Calculated properties

## the reactant complex of the gas-phase protolysis Ir(acac)(cod) + H2O2 → Ir(OOH)(cod) + Hacac, singlet; Hacac: acetylacetone (enol), acac: acetylacetonate, cod: 1,5-cyclooctadiene
ωB97X-D3(BJ) results
Ir–O separation for the bond that undergoes scission in the reaction: 2.05 Å
Mayer bond order of the Ir–O bond broken in the reaction: 0.91
H–O separation for the bond that undergoes scission in the reaction: 0.98 Å
Mayer bond order of the H–O bond broken in the reaction: 0.86
distance between the Ir and O atoms that become bonded in the reaction: 3.31 Å
MBO(Ir–O) for the bond formed during the reaction: 0.08

## the transition state of the gas-phase ligand exchange Ir(acac)(cod) + TiCl4 → Ir(cod)Cl + Ti(acac)Cl3, singlet path, step 2 of 2; acac: acetylacetonate, cod: 1,5-cyclooctadiene
ωB97X-D3(BJ) results
Ir–O separation for the bond that undergoes scission in the reaction: 2.17 Å
Mayer bond order of the Ir–O bond broken in the reaction: 0.26
Ti–Cl separation for the bond that undergoes scission in the reaction: 3.57 Å
Mayer bond order of the Ti–Cl bond broken in the reaction: 0.07
distance between the Ir and Cl atoms that become bonded in the reaction: 2.34 Å
MBO(Ir–Cl) for the bond formed during the reaction: 0.72